DFT results

DFT (r2SCAN) run on SiO2 [P2_1/c] finished: optical dielectric constant = 2.21, ionic permittivity = 1.75, index of refraction = 1.49, birefringence Δn = 0.004, optical reflectivity at photon energies below Eg = 0.038, electronic polarizability αe = 2.93 Å³ per formula unit [observed: SiO2 (amorphous): electronic permittivity = 2.25; SiO2 (amorphous, fused quartz): refractive index = 1.46 (visible); SiO2 (quartz, P3121): size of the birefringence = 0.009 (approximate value)]
DFT (r2SCAN) run on LaSc3(BO3)4 [C2/c] finished: optical dielectric constant = 3.50, ionic permittivity = 11.1, index of refraction = 1.87, birefringence Δn = 0.088, optical reflectivity at photon energies below Eg = 0.092, electronic polarizability αe = 24.2 Å³ per formula unit [observed: LaSc3(BO3)4 (phase not stated): refractive index = 1.8272 (single crystal, at 1000 nm, along y)]
hybrid DFT (HSE06) run on MoO3 [Pc] finished: optical dielectric constant = 5.05, index of refraction = 2.25, birefringence Δn = 0.532, optical reflectivity at photon energies below Eg = 0.147, electronic polarizability αe = 6.89 Å³ per formula unit [observed: MoO3 (Pnma): electronic permittivity = 5.7, refractive index = 2.3]
hybrid DFT (HSE06) run on ZnCoF5 [C2/c] finished: optical dielectric constant = 2.58, index of refraction = 1.61, birefringence Δn = 0.127, optical reflectivity at photon energies below Eg = 0.054, electronic polarizability αe = 6.98 Å³ per formula unit
hybrid DFT (HSE06) run on NiIrF6 [R-3] finished: optical dielectric constant = 2.85, index of refraction = 1.69, birefringence Δn = 0.032, optical reflectivity at photon energies below Eg = 0.065, electronic polarizability αe = 8.82 Å³ per formula unit
r2SCAN and HSE06 run on Al3CrS6 [R3] finished: optical dielectric constant = 6.55, ionic permittivity = 6.75, index of refraction = 2.56, birefringence Δn = 0.149, optical reflectivity at photon energies below Eg = 0.192, electronic polarizability αe = 27.4 Å³ per formula unit
hybrid DFT (HSE06) run on Ba6Ru3O14 [P3] finished: optical dielectric constant = 4.27, index of refraction = 2.07, birefringence Δn = 0.101, optical reflectivity at photon energies below Eg = 0.121, electronic polarizability αe = 51.4 Å³ per formula unit
hybrid DFT (HSE06) run on BaAgPdF6 [P1] finished: optical dielectric constant = 3.04, index of refraction = 1.74, birefringence Δn = 0.083, optical reflectivity at photon energies below Eg = 0.073, electronic polarizability αe = 12.4 Å³ per formula unit
DFT (r2SCAN) run on Hf2Pt2AlBi [I-42d] finished: optical dielectric constant = 16.8, ionic permittivity = 4.50, index of refraction = 4.09, birefringence Δn = 0.026, optical reflectivity at photon energies below Eg = 0.369, electronic polarizability αe = 25.4 Å³ per formula unit
hybrid DFT (HSE06) run on SrMgSi2P4 [I-4] finished: optical dielectric constant = 8.59, index of refraction = 2.93, birefringence Δn = 0.167, optical reflectivity at photon energies below Eg = 0.241, electronic polarizability αe = 29.7 Å³ per formula unit
r2SCAN and r2SCAN+rVV10 run on HfSnS4 [P2/m] finished: optical dielectric constant = 7.51, ionic permittivity = 16.4, index of refraction = 2.74, birefringence Δn = 0.767, optical reflectivity at photon energies below Eg = 0.216, electronic polarizability αe = 22.5 Å³ per formula unit
hybrid DFT (HSE06) run on InB4O7 [Pmn2_1] finished: optical dielectric constant = 3.86, index of refraction = 1.96, birefringence Δn = 0.047, optical reflectivity at photon energies below Eg = 0.106, electronic polarizability αe = 11.8 Å³ per formula unit
hybrid DFT (HSE06) run on Sr2PdO4 [Pbam] finished: optical dielectric constant = 5.22, index of refraction = 2.29, birefringence Δn = 0.624, optical reflectivity at photon energies below Eg = 0.153, electronic polarizability αe = 13.9 Å³ per formula unit
hybrid DFT (HSE06) run on RuO2 [P2_1/c] finished: optical dielectric constant = 14.1, index of refraction = 3.75, birefringence Δn = 0.446, optical reflectivity at photon energies below Eg = 0.336, electronic polarizability αe = 5.93 Å³ per formula unit
hybrid DFT (HSE06) run on Sr5Co2N4 [P4/ncc] finished: optical dielectric constant = 5.76, index of refraction = 2.40, birefringence Δn = 0.011, optical reflectivity at photon energies below Eg = 0.170, electronic polarizability αe = 33.9 Å³ per formula unit
r2SCAN+U and HSE06 run on Ba2CrO4 [Pnma] (remark: has imaginary modes) finished: optical dielectric constant = 3.77, ionic permittivity = 17.9, index of refraction = 1.94, birefringence Δn = 0.085, optical reflectivity at photon energies below Eg = 0.102, electronic polarizability αe = 13.6 Å³ per formula unit
DFT (r2SCAN) run on LiBiF6 [R-3] finished: optical dielectric constant = 2.33, ionic permittivity = 3.43, index of refraction = 1.53, birefringence Δn = 0.000, optical reflectivity at photon energies below Eg = 0.043, electronic polarizability αe = 7.74 Å³ per formula unit
hybrid DFT (HSE06) run on cupromolybdite (Cu3Mo2O9) finished: optical dielectric constant = 3.79, index of refraction = 1.95, birefringence Δn = 0.115, optical reflectivity at photon energies below Eg = 0.103, electronic polarizability αe = 22.3 Å³ per formula unit
r2SCAN and r2SCAN+rVV10 run on Ba3Sn2S7 [P21/c] finished: optical dielectric constant = 4.88, ionic permittivity = 7.40, index of refraction = 2.21, birefringence Δn = 0.032, optical reflectivity at photon energies below Eg = 0.142, electronic polarizability αe = 46.5 Å³ per formula unit
hybrid DFT (HSE06) run on BaCo2(PO4)2 [R-3] finished: optical dielectric constant = 3.07, index of refraction = 1.75, birefringence Δn = 0.038, optical reflectivity at photon energies below Eg = 0.075, electronic polarizability αe = 15.5 Å³ per formula unit
hybrid DFT (HSE06) run on Sr4PtZr3O12 [P-1] finished: optical dielectric constant = 4.42, index of refraction = 2.10, birefringence Δn = 0.014, optical reflectivity at photon energies below Eg = 0.126, electronic polarizability αe = 34.3 Å³ per formula unit
PBEsol+U run on BaCu2O3 [Cmmm] finished: optical dielectric constant = 7.79, ionic permittivity = 6.97, index of refraction = 2.79, birefringence Δn = 1.602, optical reflectivity at photon energies below Eg = 0.223, electronic polarizability αe = 14.6 Å³ per formula unit
DFT (r2SCAN) run on AgCuAl2Se4 [I-42m] finished: optical dielectric constant = 6.61, ionic permittivity = 2.11, index of refraction = 2.57, birefringence Δn = 0.070, optical reflectivity at photon energies below Eg = 0.194, electronic polarizability αe = 28.7 Å³ per formula unit
hybrid DFT (HSE06) run on InTe [P63/mmc] finished: optical dielectric constant = 8.07, index of refraction = 2.84, birefringence Δn = 0.167, optical reflectivity at photon energies below Eg = 0.230, electronic polarizability αe = 12.0 Å³ per formula unit
hybrid DFT (HSE06) run on KCuUSe3 [Cmcm] finished: optical dielectric constant = 6.13, index of refraction = 2.48, birefringence Δn = 0.557, optical reflectivity at photon energies below Eg = 0.180, electronic polarizability αe = 23.5 Å³ per formula unit
hybrid DFT (HSE06) run on K2FeF5 [Pnma] finished: optical dielectric constant = 2.15, index of refraction = 1.47, birefringence Δn = 0.013, optical reflectivity at photon energies below Eg = 0.036, electronic polarizability αe = 7.90 Å³ per formula unit
hybrid DFT (HSE06) run on alpha-Cu2V2O7 finished: optical dielectric constant = 4.29, index of refraction = 2.07, birefringence Δn = 0.130, optical reflectivity at photon energies below Eg = 0.122, electronic polarizability αe = 17.5 Å³ per formula unit [observed: Cu2V2O7 (β, C2/c): refractive index = 2.055 (at 589 nm)]
DFT (r2SCAN) run on AgRhF4 [P2_1/c] finished: optical dielectric constant = 4.50, ionic permittivity = 5.43, index of refraction = 2.12, birefringence Δn = 0.096, optical reflectivity at photon energies below Eg = 0.129, electronic polarizability αe = 10.1 Å³ per formula unit
r2SCAN and r2SCAN+rVV10 run on Tl2Se3 [C2/c] (remark: has imaginary modes) finished: optical dielectric constant = 13.8, index of refraction = 3.71, birefringence Δn = 0.791, optical reflectivity at photon energies below Eg = 0.331, electronic polarizability αe = 26.7 Å³ per formula unit, wavenumber of the highest-lying longitudinal polar phonon = 155 cm^-1
hybrid DFT (HSE06) run on NiFeO3 [R3] finished: optical dielectric constant = 9.72, index of refraction = 3.12, birefringence Δn = 0.146, optical reflectivity at photon energies below Eg = 0.264, electronic polarizability αe = 8.60 Å³ per formula unit
hybrid DFT (HSE06) run on Y2AgF7 [R-3m] finished: optical dielectric constant = 2.33, index of refraction = 1.53, birefringence Δn = 0.012, optical reflectivity at photon energies below Eg = 0.043, electronic polarizability αe = 10.7 Å³ per formula unit
DFT (r2SCAN) run on Hf2TiPd4Sb4 [I-42m] finished: optical dielectric constant = 18.1, ionic permittivity = 3.13, index of refraction = 4.25, birefringence Δn = 0.099, optical reflectivity at photon energies below Eg = 0.383, electronic polarizability αe = 49.4 Å³ per formula unit